Simulation summary

A Zn atom (neighbours O at 1.90, 1.91 and 1.93 Å; nearest metal Zn at 2.97 Å; 2.21 Å from the defect) at an O vacancy (charge +2; the missing O was bonded to 3 In and 1 Zn; nearest metals In at 2.2 Å, Zn at 2.2 Å, In at 2.5 Å, In at 2.5 Å and Zn at 3.2 Å) in In-Zn-O in the amorphous phase (In:Zn at. ratio 1:2) was studied in HSE06 ΔSCF on r2SCAN geometries (remark: not checked against measurements; a learned potential made the glass; includes a lasting rearrangement of the glass; without the cell's charged background, about 0.2 eV higher per unit of positive charge), where its Zn 2p XPS binding energy shift vs. the mean over Zn atoms in the defect-free film equals 0.71 eV.